When Sr2Ca2Ru4SiGe3 (space group I4mm) is calculated with TPSS (remark: doubtful: it includes the strain energy of another functional's geometry), the E<sub>mix</sub> (ref. SrCaRu<sub>2</sub>Ge<sub>2</sub> and SrCaRu<sub>2</sub>Si<sub>2</sub>, both P4mm) is -3.347 meV atom⁻¹.